First-principles data

According to HSE06@PBE, ZrPbO3 [I4/m, tetragonal] has a calculated smallest direct gap of 3.516 eV.
At the SCAN level, ScGe2SbS5 [P3m1, trigonal] (remark: doubtful) shows an electron effective mass of 0.84 electron masses.